First-principles data

With HSE06, we obtain for SrCaPb in F-43m a net magnetic moment of 0.00 μB/atom.

With r2SCAN+U, we obtain for Rb<sub>2</sub>NiO<sub>3</sub> in P-1 a density of 4.03 g/cm³ and an energy above competing phases of 61 meV/atom.

With r2SCAN+U, we obtain for Fe<sub>3</sub>VO<sub>4</sub>(OH)<sub>4</sub> in Cm a formation energy of -1.57 eV/atom.

Calculations on MnP-type iron(II) sulfide in Pnma (double counting: following, kelvin: 600) with PBEsol+DMFT at 600 K yield a magnetic ions' share of the states at the poorer edge of that gap of 82 %.